First-principles data

formula  space group  theory  formation enthalpy [eV atom⁻¹]
Y2Zn3In  Fmmm  DFT-r2SCAN  -0.5
V4PtGa  Cmc21  DFT-r2SCAN  -0.3
monoclinic Li$_3$Gd(BO$_3$)$_2$  P2$_1$/c  DFT-r2SCAN  -2.8
cubic ScTaCo$_4$  F$\bar{4}$3m  DFT-r2SCAN  -0.1
monoclinic Ba$_2$Ir$_3$Al$_9$  C2/c  DFT-r2SCAN  -0.6
monoclinic NiSe$_4$  P2$_1$/c  r2SCAN+rVV10  -0.1
cubic Li$_{10}$B$_{14}$O$_{25}$Br$_2$  F23  DFT-r2SCAN  -2.5
Ag2BeSiO4  Pca21  DFT-r2SCAN  -1.9
Rb8I5Br3  R-3m  r2SCAN+rVV10  -1.8
tetragonal GdBiV$_2$O$_8$  I$\bar{4}$m2  DFT-r2SCAN  -2.7
hexagonal Au$_5$Sb  P$\bar{6}$2m  DFT-r2SCAN  0.1
tetragonal Mg$_2$Pd$_9$As  P4/mmm  DFT-r2SCAN  -0.4